Calculations on Ag2HgSnSe4 in I-42m with SG4 yield a formation enthalpy of -0.19 eV per atom.